## amorphous 2:3:1 indium-gallium-zinc oxide, H atom (neighbours Ga at 1.65 Å (which has 4 O), Zn at 1.72 Å (3 O); nearest O at 2.53 and 2.58 Å) at an O vacancy with one H 2.0 Å away (charge -1; as H on metal; the missing O was bonded to 1 In and 2 Ga; the metals nearest to the vacant site are In at 1.5 Å, Ga at 2.0 Å, Ga at 2.6 Å, Zn at 3.3 Å and Ga at 3.4 Å)
LAK on r2SCAN geometries results
remark: such values missed their lab check, which had only other elements; a learned potential made the glass; it may ionize in a larger cell; metals trap two of the electrons, and in HSE06 such forms are almost never as stable as charge +1
quadrupole coupling C_Q of ²H: 0.086 MHz
field-gradient asymmetry η: 0.15

## amorphous In-Zn oxide (In:Zn = 1:3), H atom (neighbours Zn at 1.64 Å (which has 3 O), Zn at 1.68 Å (3 O); nearest O at 2.48 and 2.58 Å) at interstitial H (charge -1; as H on metal; nearest metals Zn at 1.6 Å, Zn at 1.7 Å, Zn at 2.7 Å, In at 2.9 Å and Zn at 3.2 Å)
r²SCAN results
remark: such values missed their lab check, which had only other elements; a learned potential made the glass; usually not the lowest form at this charge; includes a lasting rearrangement of the glass
quadrupole coupling C_Q of ²H: 0.053 MHz
field-gradient asymmetry η: 0.68

## amorphous indium zinc oxide with an atomic In:Zn ratio of 1:2, H atom (neighbours Zn at 1.68 Å (which has 4 O), Zn at 1.73 Å (3 O); nearest O at 2.60 and 2.70 Å) at an O vacancy holding two H (charge 0; as two H on metals; the missing O was bonded to 2 In and 2 Zn; nearest metals In at 2.1 Å, Zn at 2.2 Å, Zn at 2.4 Å, In at 2.8 Å and Zn at 3.0 Å)
HSE06 on r2SCAN geometries results
remark: such values missed their lab check, which had only other elements; a learned potential made the glass; includes a lasting rearrangement of the glass
quadrupole coupling C_Q of ²H: -0.041 MHz
field-gradient asymmetry η: 0.79

## amorphous Ga-Zn oxide (Ga:Zn = 1:1), H atom (of a hydroxyl; nearest O at 0.976 and 2.13 Å; its O has Ga at 1.95 Å (which has 5 O), Zn at 2.07 Å (5 O)) at an O vacancy holding two H (charge +2; as one H on metal and a hydroxyl; the missing O was bonded to 2 Ga and 1 Zn; nearest metals Ga at 1.5 Å, Zn at 2.4 Å, Ga at 2.5 Å, Zn at 3.1 Å and Zn at 3.3 Å)
r²SCAN results
remark: such values missed their lab check, which had only other elements; a learned potential made the glass
quadrupole coupling C_Q of ²H: 0.266 MHz
field-gradient asymmetry η: 0.07

## amorphous In-Ga oxide (In:Ga = 2:1), H atom (neighbours In at 1.72 Å (which has 4 O); nearest O at 2.44 and 2.89 Å) at an O vacancy holding two H (charge 0; as two H on metals; the missing O was bonded to 2 In and 1 Ga; nearest metals Ga at 1.9 Å, In at 2.0 Å, In at 2.1 Å, In at 3.4 Å and In at 3.8 Å)
r²SCAN results
remark: such values missed their lab check, which had only other elements; a learned potential made the glass; the structure isn't a minimum in HSE06; includes a lasting rearrangement of the glass
quadrupole coupling C_Q of ²H: 0.057 MHz
field-gradient asymmetry η: 0.11

## amorphous 3:2:1 indium-gallium-zinc oxide, H atom (neighbours In at 1.89 Å (which has 5 O), In at 1.95 Å (5 O); nearest O at 2.60 and 2.69 Å) at an O vacancy holding one H (charge -1; as H on metal; the missing O was bonded to 2 In and 1 Ga; nearest metals In at 1.9 Å, In at 2.1 Å, Ga at 2.4 Å, Ga at 3.3 Å and Ga at 3.4 Å)
r²SCAN results
remark: such values missed their lab check, which had only other elements; a learned potential made the glass; it may ionize in a larger cell; metals trap two of the electrons, and in HSE06 such forms are almost never as stable as charge +1
quadrupole coupling C_Q of ²H: 0.061 MHz
field-gradient asymmetry η: 0.15

## amorphous gallium zinc oxide with an atomic Ga:Zn ratio of 2:1, H atom (of a hydroxyl; nearest O at 0.971 and 2.10 Å; its O has Ga at 1.93 Å (which has 5 O), Zn at 2.18 Å (5 O), Zn at 2.24 Å (5 O)) at interstitial H (charge +1; as a hydroxyl; nearest metals Ga at 2.3 Å, Zn at 2.6 Å, Zn at 2.6 Å, Ga at 3.0 Å and Zn at 3.3 Å)
LAK on r2SCAN geometries results
remark: such values missed their lab check, which had only other elements; a learned potential made the glass
quadrupole coupling C_Q of ²H: 0.285 MHz
field-gradient asymmetry η: 0.04

## amorphous 1:3:2 indium-gallium-zinc oxide, H atom (neighbours Ga at 1.56 Å (which has 3 O), Zn at 1.78 Å (4 O); nearest O at 2.37 and 2.53 Å) at interstitial H (charge -1; as H on metal; nearest metals Ga at 1.6 Å, Zn at 1.8 Å, Ga at 3.1 Å, In at 3.2 Å and Ga at 3.3 Å)
r²SCAN results
remark: such values missed their lab check, which had only other elements; a learned potential made the glass; usually not the lowest form at this charge
quadrupole coupling C_Q of ²H: 0.102 MHz
field-gradient asymmetry η: 0.13

## reduced-density amorphous InGaZnO4 (ρ = 5.24 g cm⁻³), H atom (of a hydroxyl; nearest O at 0.968 and 2.50 Å; its O has Zn at 2.03 Å (which has 4 O), Zn at 2.12 Å (5 O), In at 2.37 Å (5 O)) at interstitial H (charge -1; as a hydroxyl; nearest metals Zn at 2.5 Å, Zn at 2.6 Å, In at 2.8 Å, Ga at 2.9 Å and Zn at 3.1 Å)
r²SCAN results
remark: such values missed their lab check, which had only other elements; a learned potential made the glass; the structure isn't a minimum in HSE06; metals trap two of the electrons, and in HSE06 such forms are almost never as stable as charge +1
quadrupole coupling C_Q of ²H: 0.299 MHz
field-gradient asymmetry η: 0.05

## amorphous 4:1:1 indium-gallium-zinc oxide, H atom (neighbours In at 1.86 Å (which has 4 O), In at 2.02 Å (5 O); nearest O at 2.47 and 2.57 Å) at interstitial H (charge -1; as H on metal; nearest metals In at 1.9 Å, In at 2.0 Å, In at 2.7 Å, In at 2.9 Å and In at 3.5 Å)
r²SCAN results
remark: such values missed their lab check, which had only other elements; a learned potential made the glass; usually not the lowest form at this charge
quadrupole coupling C_Q of ²H: 0.037 MHz
field-gradient asymmetry η: 0.82

## amorphous In-Zn oxide (In:Zn = 1:5), H atom (neighbours Zn at 1.62 Å (which has 3 O); nearest O at 2.46 and 2.76 Å; H at 1.50 Å) at two interstitial H from a split H2 (charge 0; as one H on metal and a hydroxyl; the metals nearest to either H are Zn at 1.6 Å, Zn at 2.4 Å, Zn at 2.5 Å, In at 2.6 Å and In at 2.7 Å)
r²SCAN results
remark: such values missed their lab check, which had only other elements; a learned potential made the glass; includes a lasting rearrangement of the glass
quadrupole coupling C_Q of ²H: 0.054 MHz
field-gradient asymmetry η: 0.42

## amorphous In-Ga-Zn oxide (In:Ga:Zn = 1:3:6), H atom (neighbours Zn at 1.64 Å (which has 4 O), In at 1.95 Å (5 O); nearest O at 2.60 and 2.64 Å; H at 2.12 Å) at an O vacancy holding two H (charge 0; as two H on metals; the missing O was bonded to 3 In and 1 Zn; nearest metals Zn at 2.3 Å, In at 2.3 Å, In at 2.4 Å, In at 2.5 Å and In at 3.0 Å)
LAK on r2SCAN geometries results
remark: such values missed their lab check, which had only other elements; a learned potential made the glass
quadrupole coupling C_Q of ²H: 0.054 MHz
field-gradient asymmetry η: 0.46

## amorphous indium zinc oxide with an atomic In:Zn ratio of 2:1, H atom (of a hydroxyl; nearest O at 0.988 and 1.77 Å; its O has In at 2.25 Å (which has 6 O), In at 2.26 Å (5 O), In at 2.39 Å (6 O)) at interstitial H (charge -1; as a hydroxyl; nearest metals In at 2.6 Å, In at 2.8 Å, In at 2.8 Å, In at 2.8 Å and In at 3.2 Å)
LAK on r2SCAN geometries results
remark: such values missed their lab check, which had only other elements; a learned potential made the glass; it may ionize in a larger cell; metals trap two of the electrons, and in HSE06 such forms are almost never as stable as charge +1; includes a lasting rearrangement of the glass
quadrupole coupling C_Q of ²H: 0.221 MHz
field-gradient asymmetry η: 0.02

## amorphous indium gallium oxide with an atomic In:Ga ratio of 1:5, H atom (of a hydroxyl; nearest O at 1.013 and 1.61 Å; its O has Ga at 1.88 Å (which has 3 O), Ga at 1.90 Å (4 O)) at an O vacancy holding two H (charge +2; as one H on metal and a hydroxyl; the missing O was bonded to 1 In and 2 Ga; nearest metals Ga at 1.8 Å, Ga at 1.9 Å, In at 2.5 Å, Ga at 3.2 Å and Ga at 3.6 Å)
LAK on r2SCAN geometries results
remark: such values missed their lab check, which had only other elements; a learned potential made the glass
quadrupole coupling C_Q of ²H: 0.163 MHz
field-gradient asymmetry η: 0.17

## amorphous 2:1:2 indium-gallium-zinc oxide, H atom (neighbours In at 1.76 Å (which has 4 O); nearest O at 2.65 and 2.79 Å) at an O vacancy holding one H (charge +1; as H on metal; the missing O was bonded to 2 In and 1 Zn; nearest metals In at 2.1 Å, Zn at 2.5 Å, Zn at 2.6 Å, In at 2.7 Å and Zn at 3.2 Å)
LAK on r2SCAN geometries results
remark: such values missed their lab check, which had only other elements; a learned potential made the glass
quadrupole coupling C_Q of ²H: 0.055 MHz
field-gradient asymmetry η: 0.13

## amorphous gallium zinc oxide with an atomic Ga:Zn ratio of 1:5, H atom (of a hydroxyl; nearest O at 0.994 and 1.74 Å; its O has Zn at 2.00 Å (which has 4 O), Zn at 2.00 Å (4 O), Zn at 2.20 Å (3 O)) at interstitial H (charge -1; as a hydroxyl; nearest metals Zn at 2.3 Å, Zn at 2.3 Å, Zn at 2.4 Å, Zn at 2.6 Å and Zn at 2.9 Å)
r²SCAN results
remark: such values missed their lab check, which had only other elements; a learned potential made the glass; it may ionize in a larger cell; metals trap two of the electrons, and in HSE06 such forms are almost never as stable as charge +1; includes a lasting rearrangement of the glass
quadrupole coupling C_Q of ²H: 0.206 MHz
field-gradient asymmetry η: 0.02

## amorphous 1:4:1 indium-gallium-zinc oxide, H atom (of a hydroxyl; nearest O at 0.974 and 2.01 Å; its O has In at 2.11 Å (which has 5 O), In at 2.17 Å (5 O)) at interstitial H (charge -1; as a hydroxyl; nearest metals Ga at 2.5 Å, In at 2.7 Å, In at 2.8 Å, In at 3.2 Å and Ga at 3.2 Å)
r²SCAN results
remark: such values missed their lab check, which had only other elements; a learned potential made the glass; metals trap two of the electrons, and in HSE06 such forms are almost never as stable as charge +1
quadrupole coupling C_Q of ²H: 0.268 MHz
field-gradient asymmetry η: 0.09

## amorphous In-Ga-Zn oxide (In:Ga:Zn = 1:1:4), H atom (of a hydroxyl; nearest O at 0.985 and 1.94 Å; its O has Zn at 2.03 Å (which has 4 O), Zn at 2.04 Å (4 O), Zn at 2.14 Å (4 O)) at interstitial H (charge -1; as a hydroxyl; nearest metals Zn at 2.5 Å, Zn at 2.5 Å, Zn at 2.5 Å, Zn at 2.8 Å and Ga at 3.2 Å)
HSE06 on r2SCAN geometries results
remark: such values missed their lab check, which had only other elements; a learned potential made the glass; it may ionize in a larger cell; metals trap two of the electrons, and in HSE06 such forms are almost never as stable as charge +1
quadrupole coupling C_Q of ²H: 0.238 MHz
field-gradient asymmetry η: 0.02

## amorphous 2:1:3 indium-gallium-zinc oxide, H atom (of a hydroxyl; nearest O at 1.011 and 1.63 Å; its O has Ga at 1.95 Å (which has 5 O), In at 2.15 Å (6 O)) at interstitial H (charge -1; as a hydroxyl; nearest metals Ga at 2.3 Å, In at 2.7 Å, Zn at 2.7 Å, In at 2.9 Å and In at 3.0 Å)
HSE06 on r2SCAN geometries results
remark: such values missed their lab check, which had only other elements; a learned potential made the glass; the structure isn't a minimum in HSE06; it may ionize in a larger cell; metals trap two of the electrons, and in HSE06 such forms are almost never as stable as charge +1
quadrupole coupling C_Q of ²H: 0.168 MHz
field-gradient asymmetry η: 0.12

## amorphous 1:2:1 indium-gallium-zinc oxide, H atom (of a hydroxyl; nearest O at 0.969 and 1.94 Å; its O has Ga at 1.88 Å (which has 5 O), Ga at 1.98 Å (5 O)) at interstitial H (charge -1; as a hydroxyl; nearest metals Ga at 2.3 Å, Ga at 2.3 Å, Zn at 2.8 Å, Zn at 3.0 Å and In at 3.0 Å)
HSE06 on r2SCAN geometries results
remark: such values missed their lab check, which had only other elements; a learned potential made the glass; metals trap two of the electrons, and in HSE06 such forms are almost never as stable as charge +1; includes a lasting rearrangement of the glass
quadrupole coupling C_Q of ²H: 0.283 MHz
field-gradient asymmetry η: 0.07

## amorphous 5:1:3 indium-gallium-zinc oxide, H atom (neighbours In at 1.85 Å (which has 4 O), In at 2.03 Å (5 O); nearest O at 2.43 and 2.44 Å) at an O vacancy holding one H (charge -1; as H on metal; the missing O was bonded to 4 In; nearest metals In at 1.8 Å, In at 1.9 Å, In at 2.1 Å, In at 2.8 Å and Ga at 3.7 Å)
LAK on r2SCAN geometries results
remark: such values missed their lab check, which had only other elements; a learned potential made the glass; it may ionize in a larger cell; metals trap two of the electrons, and in HSE06 such forms are almost never as stable as charge +1
quadrupole coupling C_Q of ²H: 0.047 MHz
field-gradient asymmetry η: 0.50

## amorphous 1:1:2 indium-gallium-zinc oxide, H atom (neighbours Zn at 1.60 Å (which has 3 O), Zn at 1.85 Å (4 O); nearest O at 2.58 and 2.74 Å) at an O vacancy holding two H (charge 0; as two H on metals; the missing O was bonded to 1 Ga and 2 Zn; nearest metals Ga at 1.9 Å, Zn at 1.9 Å, Zn at 2.1 Å, Zn at 3.1 Å and Ga at 3.3 Å)
r²SCAN results
remark: such values missed their lab check, which had only other elements; a learned potential made the glass
quadrupole coupling C_Q of ²H: 0.063 MHz
field-gradient asymmetry η: 0.36

## amorphous gallium zinc oxide with an atomic Ga:Zn ratio of 1:2, H atom (neighbours Ga at 1.67 Å (which has 4 O), Zn at 1.97 Å (3 O); nearest O at 2.65 and 2.73 Å) at an O vacancy holding one H (charge +1; as H on metal; the missing O was bonded to 1 Ga and 3 Zn; nearest metals Ga at 1.9 Å, Zn at 2.0 Å, Zn at 2.5 Å, Zn at 2.6 Å and Zn at 3.5 Å)
HSE06 on r2SCAN geometries results
remark: such values missed their lab check, which had only other elements; a learned potential made the glass
quadrupole coupling C_Q of ²H: 0.061 MHz
field-gradient asymmetry η: 0.15

## amorphous 3:1:1 indium-gallium-zinc oxide, H atom (of a hydroxyl; nearest O at 0.968 and 2.17 Å; its O has Zn at 2.10 Å (which has 5 O), In at 2.21 Å (4 O), In at 2.30 Å (6 O)) at interstitial H (charge -1; as a hydroxyl; nearest metals Zn at 2.4 Å, Zn at 2.7 Å, In at 2.7 Å, In at 2.9 Å and In at 2.9 Å)
r²SCAN results
remark: such values missed their lab check, which had only other elements; a learned potential made the glass; metals trap two of the electrons, and in HSE06 such forms are almost never as stable as charge +1; includes a lasting rearrangement of the glass
quadrupole coupling C_Q of ²H: 0.291 MHz
field-gradient asymmetry η: 0.01

## amorphous 5:1:6 indium-gallium-zinc oxide, H atom (neighbours In at 1.77 Å (which has 4 O); nearest O at 2.61 and 2.74 Å) at an O vacancy holding two H (charge 0; as two H on metals; the missing O was bonded to 1 In and 2 Zn; nearest metals Zn at 1.9 Å, In at 2.1 Å, Zn at 2.1 Å, Zn at 2.8 Å and Zn at 3.0 Å)
r²SCAN results
remark: such values missed their lab check, which had only other elements; a learned potential made the glass; includes a lasting rearrangement of the glass
quadrupole coupling C_Q of ²H: 0.051 MHz
field-gradient asymmetry η: 0.04

## amorphous indium gallium oxide with an atomic In:Ga ratio of 1:2, H atom (of a hydroxyl; nearest O at 0.979 and 1.85 Å; its O has In at 2.17 Å (which has 5 O), In at 2.19 Å (6 O)) at an O vacancy holding two H (charge +2; as one H on metal and a hydroxyl; the missing O was bonded to 2 Ga; nearest metals Ga at 1.8 Å, Ga at 2.0 Å, Ga at 2.7 Å, In at 3.3 Å and In at 3.5 Å)
r²SCAN results
remark: such values missed their lab check, which had only other elements; a learned potential made the glass
quadrupole coupling C_Q of ²H: 0.250 MHz
field-gradient asymmetry η: 0.06

## amorphous 3:1:2 indium-gallium-zinc oxide, H atom (neighbours In at 2.09 Å (which has 5 O), In at 2.14 Å (5 O), In at 2.28 Å (5 O); nearest O at 2.62 and 2.63 Å) at an O vacancy holding two H (charge 0; as two H on metals; the missing O was bonded to 4 In; nearest metals In at 2.1 Å, In at 2.2 Å, In at 2.5 Å, In at 2.5 Å and Ga at 3.6 Å)
r²SCAN results
remark: such values missed their lab check, which had only other elements; a learned potential made the glass
quadrupole coupling C_Q of ²H: 0.024 MHz
field-gradient asymmetry η: 0.61

## amorphous Ga-Zn oxide (Ga:Zn = 5:1), H atom (of a hydroxyl; nearest O at 0.977 and 1.92 Å; its O has Ga at 1.84 Å (which has 4 O), Ga at 1.95 Å (5 O)) at interstitial H (charge +1; as a hydroxyl; nearest metals Ga at 2.4 Å, Ga at 2.4 Å, Ga at 2.8 Å, Zn at 2.9 Å and Ga at 3.0 Å)
HSE06 on r2SCAN geometries results
remark: such values missed their lab check, which had only other elements; a learned potential made the glass
quadrupole coupling C_Q of ²H: 0.260 MHz
field-gradient asymmetry η: 0.09

## amorphous indium gallium oxide with an atomic In:Ga ratio of 3:1, H atom (neighbours In at 1.85 Å (which has 5 O), In at 1.95 Å (5 O); nearest O at 2.49 and 2.63 Å; H at 2.08 Å) at an O vacancy holding two H (charge 0; as two H on metals; the missing O was bonded to 3 In and 1 Ga; nearest metals Ga at 2.1 Å, In at 2.2 Å, In at 2.2 Å, In at 2.3 Å and In at 3.6 Å)
r²SCAN results
remark: such values missed their lab check, which had only other elements; a learned potential made the glass
quadrupole coupling C_Q of ²H: 0.071 MHz
field-gradient asymmetry η: 0.03

## amorphous indium zinc oxide with an atomic In:Zn ratio of 5:1, H atom (neighbours In at 1.87 Å (which has 5 O), In at 1.88 Å (3 O); nearest O at 2.59 and 2.63 Å) at an O vacancy holding two H (charge 0; as two H on metals; the missing O was bonded to 3 In; nearest metals In at 1.8 Å, In at 2.2 Å, In at 2.3 Å, In at 3.1 Å and In at 3.3 Å)
LAK on r2SCAN geometries results
remark: such values missed their lab check, which had only other elements; a learned potential made the glass; includes a lasting rearrangement of the glass
quadrupole coupling C_Q of ²H: 0.071 MHz
field-gradient asymmetry η: 0.20

## non-crystalline Ga2O3, H atom (neighbours Ga at 1.60 Å (which has 4 O); nearest O at 2.52 and 2.60 Å) at interstitial H (charge -1; as H on metal; nearest metals Ga at 1.6 Å, Ga at 2.3 Å, Ga at 3.0 Å, Ga at 3.1 Å and Ga at 3.2 Å)
HSE06 on r2SCAN geometries results
remark: such values missed their lab check, which had only other elements; a learned potential made the glass; usually not the lowest form at this charge
quadrupole coupling C_Q of ²H: 0.073 MHz
field-gradient asymmetry η: 0.09